Formula & Space group & Method & Result \\
\hline
CrSbSe & P21/c & r²SCAN & absolute value of the nuclear quadrupole coupling constant of antimony 708 MHz; highest nuclear quadrupole resonance frequency of antimony 211 MHz; Vzz(Se) 17.9 ×10²¹ V/m²; electric field gradient asymmetry η at the selenium nucleus 0.29 \\
Nb2MnFe3 & P63/mmc & r²SCAN & absolute value of the nuclear quadrupole coupling constant of manganese 13.2 MHz; highest nuclear quadrupole resonance frequency of manganese 3.97 MHz; Vzz(Fe) -4.74 ×10²¹ V/m²; electric field gradient asymmetry η at the iron nucleus 0.44 \\